Formula & Symmetry & System & Method & Distance from the Ir atom to its nearest neighbour, Si (charge +1) [Å] & Displacement of the Ir atom from the lattice site (charge +1) [Å] & Distance from the Ir atom to its nearest neighbour, Si (charge -1) [Å] & Displacement of the Ir atom from the lattice site (charge -1) [Å] \\
\hline
ordered Ge$_{0.25}$Si$_{0.75}$ & #115 & Ir substitutional on Ge ($\mathrm{Ir_{Ge}}$), an ordered alloy & r²SCAN & 2.32 & 0.04 & 2.30 & 0.06 \\